Calculated properties

Ag2In2STe3 (C2) | r²SCAN | B0: 44 GPa
Ge4MoNbSi8W4 (Amm2) | WC | density of states within about 0.4 eV of the Fermi energy: 0.237 states/eV per atom
AsGeSe, Si on the As site (Si_As) in a sheet, 1 out of 12 | LDA | computed widest band gap in the vicinity of the Fermi level: 0.512 eV | computed energy of the lowest unoccupied state relative to the highest occupied state: 0.000 eV
Rh7In (Fm-3m), Ag substituting for In, 1 in 4 | r²SCAN | density of states within about 0.4 eV of the Fermi energy: 1.098 states/eV per atom